DFT results

Calculations on CaCu2Al in R-3m with PBEsol yield a bulk resistivity × MFP, directional mean of 10.18 10⁻¹⁶ Ω m², a ρ_0λ within the basal plane of 8.127 10⁻¹⁶ Ω m², a ρ_0 × λ (∥ c) of 20.55 10⁻¹⁶ Ω m², a ν_H of 0.262, a longitudinal wave velocity of the polycrystalline aggregate of 5.002 km s⁻¹ and an isotropic aggregate V_S of 2.843 km s⁻¹.
Calculations on TiMo2Se6 in P3m1 (-0.5% biaxial strain in the (0001) plane) with MS-B86bl yield a near-Fermi-level density of states (DOS, window half-width ≈ 0.2 eV) of 0.133 states/eV per atom.
Calculations on SrP3 in C2/m with HSE06 yield a mean atomic volume of 22.4 Å³/atom.
With MACE-MPA-0 (machine-learned potential), we obtain for Zr2OS in P6_3/mmc an elastic stiffness c44 of 76.78 GPa, a ν_H of 0.400, a longitudinal wave velocity of the polycrystalline aggregate of 6.181 km s⁻¹, an isotropic aggregate V_S of 2.525 km s⁻¹ and a Debye temperature (elastic) of 339.5 K.